Pca2_1 ZrO$_{2}$ (110) slab in vacuum (8 cation layers), c as the polar axis, lateral cell dimensions optimized, areas of the unrelaxed slab, no adsorbates by r2SCAN+rVV10 (remark: the same calculation in HSE06 missed its lab check; the k-mesh can miss a band edge) → ionisation energy I from bulk E$_{v}$ (mean of top and bottom faces) 6.17 eV
a free-standing (011) film of 8 cation layers cut from polar orthorhombic (Pca21) HfO2, polar axis c, at +1.5% biaxial strain, bare by r2SCAN+rVV10 (remark: not checked against measurements; it may have no barrier to the lower form; only metastable; the k-mesh can miss a band edge) → ionisation energy of the positively polarised face 4.71 eV, IP on the negative side of the polarization 6.43 eV, EA (positive polar face) 1.83 eV, electron affinity χ of the negatively poled surface 3.55 eV, theoretical band-gap energy (counting any surface states) 2.9 eV
a free-standing (210) film of 8 cation layers cut from antipolar orthorhombic (Pbca) Hf0.5Zr0.5O2, indexed on a 10.0 × 5.2 × 5.1 Å cell, Hf and Zr in alternate planes, bare by one-shot HSE06 on r2SCAN+rVV10 orbitals and geometries (remark: not checked against measurements; the k-mesh can miss a band edge) → higher of the two faces' vacuum levels minus the valence band edge energy 6.64 eV, ionization energy of the surface with the lower vacuum level 6.53 eV, electron affinity χ on the side with the higher vacuum level 1.45 eV, E$_{EA}$ on the low-vacuum-level side of the slab 1.34 eV, theoretical band-gap energy (counting any surface states) 5.2 eV